Crystal, System, Functional, Remark, Impurity segregation energy from the most stable site in the molybdenum bulk (negative if the impurity is bound) [eV]
bcc Mo Σ17 (1 -5 5)/(-7 -1 1) asymmetric grain boundary (61.9°) with interstitial O, "site ranked 26 of 60 from the most stable by a learned potential, 0.71 solute atoms per nm²", DFT-r2SCAN, not checked against measurements, -1.80